r2SCAN meta-GGA run on ferroelectric LiTaO3 (R3c), interstitial Au (remark: the guest may have taken a host atom's site) finished: Bader charge of the Au atom (defect charge +5) = 1.70 e, Bader charge of the Au atom (defect charge +4) = 1.44 e, Bader charge of the Au atom (defect charge +2) = 0.90 e, Bader charge of the Au atom (defect charge +1) = 0.53 e